When Co substituting for Al (next to 8 Al and 4 Ti) in TiAl2 [I41/amd] (1 in 16) is calculated with SOGGA, the average DOS within approximately ±0.4 eV of the Fermi level is 0.539 states/eV per atom.
We ran r2SCAN on Ru2InSn [P4/mmm] and found that its average DOS within approximately ±0.4 eV of the Fermi level is 0.488 states/eV per atom.
We ran SG4 on the (100) surface of Ag8Sb [I4/mmm] (17.4 Å film) and found that its average DOS within approximately ±0.2 eV of the Fermi level is 0.324 states/eV per atom.
We ran r2SCAN on Mg3Zn5S7Se [P3m1] and found that its lattice parameter a is 3.903 angstrom and its length of lattice vector c is 25.54 angstrom.
When the (110) face of Y5RhAu4 [P4/mmm] (9.9 Å thick film) is calculated with HSE06, the calculated band gap Eg is 0.00 eV.
When neutral antisite Ni on the Pt sublattice (NiPt) in Fe3PtPdNi3 [P4mm] (periodic cell with 32 atoms) is calculated with PBEsol, the average DOS within approximately ±0.4 eV of the Fermi level is 1.009 states/eV per atom, the spin polarization near the Fermi level is -47.43 %, the total magnetization of the cell is 44.13 μB and the largest atomic spin magnetic moment is 2.937 μB.
We ran LDA on an I-for-Se substitution (ISe) in AgAl3As2Se2 [P-4m2] (x_I = 12.5%) and found that its calculated maximum gap around the Fermi energy is 0.998 eV and its calculated HOMO-LUMO energy gap ΔEHL is 0.000 eV.
We ran PET-OMat-S (machine-learned potential) on the (110) face of MnRhCoZn [F-43m] (4.1 Å thick film) and found that its surface energy σ is 1.70 J/m^2.
We ran HSE06 on the (010) face of V7Ru5 [Cmmm] (6.3 Å thick film) and found that its average DOS within approximately ±0.2 eV of the Fermi level is 0.650 states/eV per atom.
When the (110) face of Ta8Co [I4/mmm] (13.5 Å thick film) is calculated with N12, the work function Φ is 4.53 eV.
When the (001) face of MgRuO4 [P2/c] (10.1 Å thick film) is calculated with HSE06 (remark: doubtful), the calculated min. direct gap is 0.609 eV.
We ran WC on a vanadium-for-Pd substitution (11-fold site) in Pd2Ge [P31m] (site fraction 1/18) and found that its average DOS within approximately ±0.4 eV of the Fermi level is 0.343 states/eV per atom, its spin polarization near the Fermi level is 20.04 %, its total magnetization of the cell is 2.966 μB and its largest atomic spin magnetic moment is 2.342 μB.